DFT results

compound & symmetry & case & theory & result & measured \\
\hline
Ti₂Nd₂O₅S₂ & #139 & - & the free ion's multiplets & μ_eff (free f ion, 300 K) 3.7 μ_B & - \\
tungsten(VI) oxide (WO₃) & #129 & - & HSE06 & calculated electronic band gap 1.76 eV & WO3 (phase not stated): band gap 2.8 eV (orthorhombic) \\
Co₂BaP₂ & #139 & - & r2SCAN+rVV10 & flat-surface solar absorptance 51 %; −ε′/ε″ (633 nm) 0.00; reflectivity at 633 nm 41 %; visible light transmittance of a film 10 nm thick 42 %; difference in %R between polarizations (λ = 633 nm) 6 points; second-highest principal plasma energy divided by the highest 1 & - \\
Bi₂Sn₅Y₃ & #65 & - & r2SCAN+rVV10 & net spin moment 0.00 μB/atom & - \\
RhReAs2Te2 & P21212 & - & r2SCAN+rVV10 & heat of formation -0.28 eV per atom & - \\
SrLiGe₂ & #62 & - & r2SCAN+rVV10 & cell volume per atom 22.7 Å³/atom & - \\
TlCs₂SbI₆ & #225 & - & r2SCAN & electron density-of-states effective mass 0.944 m_0; electron effective mass in the lightest direction 0.245 m_0; heaviest principal electron mass 0.245 m_0; CB to CB+1 separation ΔE at the CBM k-point 0.00 eV; DOS effective mass md* for holes 0.13 m_0; effective hole mass mh* along the direction of smallest mass 0.14 m_0 & - \\
ZnKHF₂ & #123 & - & HSE06+D3 & net spin moment 0.00 μB/atom & - \\
Bi₂Ca₂Sr & #164 & temperature: 300 & r2SCAN & highest principal lattice thermal conductivity (LTC) at 300 K from an r2SCAN phonon BTE calculation 2.36 W/m-K; smallest eigenvalue of the κL tensor at 300 K (r2SCAN-BTE) 2.24 W/m-K; ratio of maximum to minimum directional lattice thermal conductivity at 300 K from the Boltzmann transport equation with the r2SCAN functional 1.05; directionally averaged lattice thermal conductivity κl at 300 K for a monoisotopic composition (Peierls–Boltzmann equation, r2SCAN) 2.29 W/m-K; r2SCAN BTE mode-averaged phonon linewidth normalized by frequency at 300 K 1.8 %; MFP below which phonons contribute 50% of κ_lat at 300 K (r²SCAN, BTE) 38.7 nm & - \\
chalcopyrite CuInSe2 & I-42d & - & r2SCAN+rVV10 & net spin moment 0.00 μB/atom & - \\
Ir₂VB₂ & #9 & - & r2SCAN & heat of formation -0.40 eV per atom & - \\
Li4Be2GeSi & P-6m2 & - & anisotropic Eliashberg theory in PBEsol & critical temperature within the anisotropic Migdal–Eliashberg formalism 0.0 K & - \\